crystal, system, method, remark, O 1s XPS binding energy shift vs. the mean over O atoms in the defect-free film [eV]
"InGaZnO4 (amorphous, low density, 5.24 g/cm³)", "O atom (neighbours Ga at 1.93 Å (which has 4 O), Ga at 1.96 Å (4 O), Zn at 2.14 Å (4 O), In at 2.41 Å (5 O); 3.15 Å from the defect) at an O vacancy holding two H (charge 0; as two H on metals; the missing O was bonded to 2 In and 2 Zn; nearest metals Zn at 2.1 Å, In at 2.2 Å, Zn at 2.6 Å, In at 3.2 Å and Ga at 3.4 Å)", HSE06 ΔSCF on r2SCAN geometries, not checked against measurements; a learned potential made the glass; includes a lasting rearrangement of the glass, 0.85